We ran PBE0-D3(BJ)//ωB97X-D3(BJ) on the Cl⁻ + Se channel in DEA to gaseous SeCl (remark: not checked against measurements) and found that its thermochemical threshold energy at 0 K is -0.70 eV. When (N, H) co-doped rutile TiO₂ (1 O-site N and 1 interstitial H in 8 f.u.) (lowest arrangement found, stress-free, space group Cm, the ideal rutile cell's axes a ≤ b) is calculated with LDA (remark: the same calculation in r2SCAN+rVV10 missed its lab check; undoped rutile TiO2 comes out much too soft), the soft-mode frequency along a is 63 cm-1, the soft-mode frequency along b is 63 cm-1, the soft-mode frequency along c is 102 cm-1, the soft-mode share of the ionic permittivity along a is 0.32, the soft-mode share of the ionic permittivity along b is 0.14 and the soft-mode share of the ionic permittivity along c is 0.23. We ran HSE06-D3//r2SCAN+rVV10 on AsH₃ on α-cristobalite SiO₂ (101) with 4.9 CH₃ groups bonded to Si per square nanometre (coverage 0.61 per nm², intact) (remark: not checked against measurements) and found that its adsorption energy (negative if bound) is -0.25 eV. We ran harmonic transition-state theory on rev-vdW-DF2 on the reaction SiF3CH3* → SiF2CH3* + F* on Ir(111) (remark: this method missed its lab check on barriers) and found that its log10 of the forward rate constant in s⁻¹ (200 °C) is 0.4, its log10 of the forward rate constant in s⁻¹ (300 °C) is 2.4, its log10 of the forward rate constant in s⁻¹ (400 °C) is 3.8, its log10 of the backward rate constant in s⁻¹ (300 °C, per site at unit coverages) is 8.9 and its log10 of the reaction probability per collision from the gas (300 °C) is -10.7. We ran LAK on r2SCAN geometries on an O atom (bonded to 1 In and 2 Ga at 1.84 to 2.15 Å) in a-InGaZnO (In:Ga:Zn = 2:1:1) (defect-free, quenched sample 6) (remark: such values missed their lab check; a learned potential made the glass) and found that its quadrupole coupling C_Q of ¹⁷O is 4.65 MHz. We ran r2SCAN+rVV10 on the reaction Ru(tmm)(CO)3 → Ru(CO)3* + tmm* (Ru(tmm)(CO)3 = tricarbonyl(trimethylenemethane)ruthenium) on clean W(110) (1.13 nm² cell) (remark: this method missed its lab check on barriers; a higher saddle may lie on the way) and found that its transition-state energy (relative to the separated reactants) is -5.03 eV. We ran r²SCAN on an O atom (bonded to 2 Ga and 1 Zn; to 2 Ga and 2 Zn without the defect; 2.70 Å from the defect) at an O vacancy holding one H (charge +1; as H on metal; the missing O was bonded to 1 In and 2 Ga; nearest metals Ga at 1.9 Å, Ga at 2.1 Å, In at 2.3 Å, Zn at 2.8 Å and Zn at 3.1 Å) in glassy InGaZnO₄ (remark: such values missed their lab check; a learned potential made the glass; includes a lasting rearrangement of the glass) and found that its quadrupole coupling C_Q of ¹⁷O is 4.40 MHz and its field-gradient asymmetry η is 0.65. When the reaction F(g) → F(surface) on initially bare Mo(100), after adsorbing 20.2 F per nm² (0.79 nm² cell) is calculated with RPBE//r2SCAN+rVV10 (remark: r2SCAN+rVV10 missed its lab check; a rebuilt layer, which a real surface needn't reach; r2SCAN+rVV10's magnetism here may be an artefact), the mean reaction energy (from zero up to this coverage) is -4.31 eV. When a Zn atom (neighbours O at 1.89, 1.90 and 1.91 Å; nearest metal In at 3.15 Å; 2.27 Å from the defect) at an O vacancy (charge +1; the missing O was bonded to 2 In, 1 Ga and 1 Zn; nearest metals In at 2.1 Å, Zn at 2.3 Å, In at 2.6 Å, In at 3.2 Å and Ga at 3.2 Å) in a-InGaZnO (In:Ga:Zn = 5:1:3) is calculated with HSE06 on r2SCAN geometries (remark: not checked against measurements; a learned potential made the glass; it may ionize in a larger cell; the isotropic part lacks core polarization; this form is never the stable one in HSE06), the isotropic ⁶⁷Zn hyperfine coupling is 27.5 MHz, the principal ⁶⁷Zn hyperfine value (smallest in size) is 23.8 MHz, the principal ⁶⁷Zn hyperfine value (middle in size) is 24.4 MHz and the principal ⁶⁷Zn hyperfine value (largest in size) is 34.2 MHz. We ran ωB97X-D3(BJ) on gaseous MoCl2Br3⁻ (triplet, anion of: tribromodichloromolybdenum) and found that its lowest Hirshfeld spin population on one Br atom is 0.04 and its highest Hirshfeld spin population on one Br atom is 0.10. When acac* + O* → CH₃C(O)CHC(CH₂)O* + OH* on the Pt(111) surface (acac: acetylacetonate) is calculated with rev-vdW-DF2 (remark: the barrier may be too low, as DFT didn't follow the whole path), the C-H distance in the transition state (breaking bond) is 1.59 Å, the H-O distance in the transition state (forming bond) is 1.10 Å, the magnitude of the transition state's imaginary frequency (rigid slab) is 266 cm-1, the net Bader charge on the adsorbate in the transition state is -0.85 e and the zero-point correction to the forward barrier is -0.11 eV. We ran r²SCAN on a N-for-O substitution in cubic Y₂O₃ [No. 206] (in its lowest form at each charge) (remark: the supercell may bias an open shell's anisotropy; not checked against measurements) and found that its lowest principal value of the elastic dipole (positive if it expands the crystal) (charge +2, Fermi level at the valence band top) is -0.3 eV, its middle principal value of the elastic dipole (positive if it expands the crystal) (charge +2, Fermi level at the valence band top) is 4.6 eV and its highest principal value of the elastic dipole (positive if it expands the crystal) (charge +2, Fermi level at the valence band top) is 10.5 eV. When an As-for-Zn substitution in zincite (ZnO) (charge +3, no free-carrier scattering, 1e20 defects/cm³) is calculated with r2SCAN + T-matrix and Boltzmann transport (remark: this method missed its lab check on dopants that give free carriers; the defect's scattering is probably a little low), the mean phonon-defect scattering rate from the force-constant change alone (1.5 THz) is 4.6 ns⁻¹, the mean phonon-defect scattering rate from the force-constant change alone (2 THz) is 27 ns⁻¹, the mean phonon-defect scattering rate from the force-constant change alone (3 THz) is 120 ns⁻¹ and the mean phonon-defect scattering rate from the force-constant change alone (4 THz) is 100 ns⁻¹. When an O atom (neighbours Ga at 1.84 Å (which has 4 O), Zn at 1.92 Å (4 O), Zn at 1.98 Å (4 O); 2.78 Å from the defect) at interstitial H (charge -1; as H on metal; nearest metals Zn at 1.6 Å, Ga at 2.6 Å, Ga at 2.7 Å, Ga at 3.1 Å and Ga at 3.1 Å) in a-InGaZnO (In:Ga:Zn = 2:3:1) is calculated with LAK ΔSCF on r2SCAN geometries (remark: not checked against measurements; a learned potential made the glass; usually not the lowest form at this charge; without the cell's charged background, about 0.2 eV higher per unit of positive charge), the core-level O 1s binding-energy shift (relative to its element's mean in the defect-free film) is -0.08 eV. When the reaction Mo(N(CH3)2)4(NH)* → Mo(HN(CH3)2)(N(CH3)2)3N* on Mo/N-terminated β-Mo2N(001) is calculated with harmonic transition-state theory on optB88-vdW//rev-vdW-DF2 (remark: the same calculation in rev-vdW-DF2 missed its lab check on barriers), the log10 of the forward rate constant in s⁻¹ (200 °C) is -2.4, the log10 of the forward rate constant in s⁻¹ (300 °C) is 0.3, the log10 of the forward rate constant in s⁻¹ (400 °C) is 2.1 and the log10 of the backward rate constant in s⁻¹ (300 °C) is 5.3. We ran transition-state theory on rev-vdW-DF2//r2SCAN+rVV10 on the reaction [C6H5S]* + HfCl4 → Cl* + [C6H5S]HfCl3 at a full inhibitor layer of benzenethiol (bound by PhSH + NH2* → C6H5S* + NH3; 3.4 per nm²), less one molecule per cell, on amorphous Si₃N₄ surface with 4.3 NH₂ nm⁻² and 4.3 NH nm⁻² (1.16 nm² cell, gas at 10 Pa) (remark: not checked against measurements; an unconfirmed saddle; its edge-sharing tetrahedra may be unusually reactive; one patch of a glass that a learned potential made; the slab has a lower form; with estimated vibrations) and found that its log10 of the net rate per site in s⁻¹, ignoring competing reactions (150 °C) is -9.6, its log10 of the net rate per site in s⁻¹, ignoring competing reactions (250 °C) is -8.0 and its log10 of the net rate per site in s⁻¹, ignoring competing reactions (350 °C) is -7.0.